Computed values

## TaMo3 [P2/m, no. 10]
PBEsol results
theoretical density: 12.28 g/cc
average nearest-neighbor distance ⟨dNN⟩: 2.726 Å
lattice parameter along the a axis: 2.761 Å
lattice constant b: 4.455 Å
lattice parameter c: 5.235 Å
β (conventional cell): 100.2 deg

## low quartz (SiO2)
PBEsol results
theoretical density: 2.595 g/cc
average nearest-neighbor distance ⟨dNN⟩: 1.621 Å
lattice parameter along the a axis: 4.948 Å
lattice parameter c: 5.441 Å
shortest interatomic distance involving Si: 1.621 Å
measured: density = 2.65 g/cm³ (α-quartz (low quartz)), a = 4.91, c = 5.41 Å (quartz, powder, natural mineral in iron ore, XRD Rietveld refinement)

## InAl3B2N6 [P3m1]
PBE results
theoretical density: 4.194 g/cc
average nearest-neighbor distance ⟨dNN⟩: 1.756 Å
lattice parameter along the a axis: 3.038 Å
lattice parameter c: 14.93 Å
mean In-site bond distance (CN = 4): 2.088 Å

## SrRuS3 [Imma, no. 74]
PBEsol results
theoretical density: 4.797 g/cc
average nearest-neighbor distance ⟨dNN⟩: 2.460 Å
lattice parameter along the a axis: 6.319 Å
lattice constant b: 9.048 Å
lattice parameter c: 6.899 Å
mean S-site bond distance (CN = 2): 2.378 Å